Calculated properties

LAK + Boltzmann transport with a constant relaxation time gives strontium digallide (SrGa2) in P6/mmm, hexagonal (r2SCAN structure) (remark: the same calculation in r2SCAN missed its lab check on Hall coefficients for a constant mean free path; the mean Hall coefficient's sign depends on the scattering that is assumed; so anisotropic that a polycrystal's value can lie far from the mean) an ordinary weak-field Hall coefficient at 295 K (negative if electron-like) (field along a) of -4.62 ×10⁻¹⁰ m³/C, an ordinary weak-field Hall coefficient at 295 K (negative if electron-like) (field along c) of 16.9 ×10⁻¹⁰ m³/C and an ordinary weak-field Hall coefficient at 295 K (negative if electron-like) (averaged over directions) of 2.56 ×10⁻¹⁰ m³/C.
ωB97X-D3(BJ) predicts that gaseous SiF2(NEtMe) (name: (ethylmethylamido)difluorosilicon) has a zero-point energy of 3.205 eV.